Calculated properties

r²SCAN gives Fe3Co2Ni5 (P2/m) (remark: doubtful: it includes the strain energy of another functional's geometry) a formation energy of -0.07 eV per atom.

GGA-PBEsol gives MnPt₂Sn₄ (R3̄m, no. 166) a bulk modulus of 102 GPa.

AM05 gives a calcium dopant on a lanthanum site (Ca_La) in orthorhombic LaInO₃ (Pnma, no. 62) (1 out of 8) (remark: doubtful: the moment doesn't fit the electron count, so bands are partly filled on this k-mesh) a theoretical widest gap near the Fermi level of 2.875 eV and a theoretical gap between filled and empty levels of 0.000 eV.

HSE12s+SOC gives a (100)-oriented BaCuGe₃ surface (I4mm, no. 107) (6.8 Å thin film) (remark: doubtful: it includes the strain energy of another functional's geometry) a surface energy of 0.66 J/m².

GGA-PBEsol gives a neutral tellurium vacancy (V_Te) in TeOSe (P2₁/m, no. 11) (calculated in a cell of 24 atoms) a theoretical widest gap near the Fermi level of 0.763 eV and a theoretical gap between filled and empty levels of 0.763 eV.

BEEF-vdW gives a (001)-oriented RbNaCdO₂ surface (C2/c, no. 15) (7.2 Å thin film) an electron affinity of 2.65 eV.

HSE gives a (112̄0)-oriented FePt₂ surface (P6₃/mmc, no. 194) (8.6 Å thin film) (remark: doubtful: it includes the strain energy of another functional's geometry) a surface energy of 1.67 J/m².

MACE-MPA-0 (machine-learned potential) gives a neutral iridium vacancy (V_Ir) (site 2 of 4) in ZrTa₂Ir₉ (P4/mmm, no. 123) (24-atom supercell, referenced to the pure elements) a formation energy of 2.91 eV.

r2SCAN+D3(BJ)-ATM gives the (010) surface of Sc3GaAlN5 (Imm2) (8.8 Å film) an electron affinity of 2.89 eV.

GGA-PBEsol gives a neutral S vacancy (4-fold site) in V4PS8 (F-43m) (26-atom cell, from the pure elements) a formation energy of 1.79 eV.

PET-OMAD-S (machine-learned potential) gives a sodium dopant on a hafnium site (Na_Hf) in HfZrN₂ (Pmmn, no. 59) (1 out of 8) a substitution energy of 3.81 eV.

HISS gives the (0001) surface of Sc4Rh2Ga (R-3m) (7.3 Å film) (remark: doubtful: it includes the strain energy of another functional's geometry) a surface energy of 1.12 J/m².